Simulation summary

We ran DD-PBE0 on HSE06 geometries on the (V_N–Zr_Al) defect complex in wurtzite aluminum nitride (charge +1, spin 1/2, about Cs symmetry, nucleus: Al with 4 N at 1.89 to 1.90 Å, 3.19 Å from the atom with the most spin) and found that its ²⁷Al C_Q is 1.22 MHz and its N↑ − N↓ in the atom's Voronoi cell is 0.033 electrons.
We ran r²SCAN on HSE06 geometries on the (O_i–La_Al) defect complex in corundum (alumina) (charge -1, spin 1/2, about C1 symmetry, nucleus: Al with 6 O at 1.82 to 2.18 Å, 1.85 Å from the atom with the most spin) (remark: this charge is never the stable one) and found that its ²⁷Al C_Q is 7.23 MHz and its N↑ − N↓ in the atom's Voronoi cell is -0.006 electrons.